DFT results

Calculations on NaCuMn2S3 (Fmmm) with DFT-PBE yield a largest local moment of 3.29 μ_B, a magnetization of 0.00 T and an energy gain of the FM state over the most stable alternative spin configuration of -532 meV per magnetic atom. With r2SCAN+U, we obtain for PbFeO3 (Pnma) a density ρ of 8.68 g cm⁻³, an E_hull (compound itself excluded from the hull) of 110 meV/atom and a total density of states (TDOS) at EF of 0.32 per eV per atom. With r2SCANh, we obtain for Hg4SiS6 (Cc) a magnetic moment of 0.0 μB per atom. Calculations on TiO2 (I-42d) with DFT-r2SCAN yield a density ρ of 3.64 g cm⁻³ and a cohesive energy (E_coh) of 6.60 eV atom⁻¹. Measurements on TiO2 (phase not stated) find a density of 4.2 g/cm³ (300 K) and a cohesive energy of 6.3 eV per atom (298 K). Calculations on chalcopyrite CuGaTe2 with DFT-PBE yield a formation energy of -0.3 eV atom⁻¹. In the lab, it shows a formation enthalpy of -168.2 kJ/mol. With r2SCAN+U, we obtain for LiV2F6 (P-31c) a density ρ of 3.75 g cm⁻³ and an E_hull (compound itself excluded from the hull) of 10 meV/atom. With DFT-PBE, we obtain for ordered SrZnSb1.5As0.5 (I4mm) a magnetic moment of 0.0 μB per atom. With r2SCAN+rVV10 with independent particles and HSE06's gap, we obtain for ordered Ba0.5Sr0.5PSe3 (P2_1) (gap: HSE06, wavelength: 589, thickness: 500) an IPA optical dielectric constant of 5.94.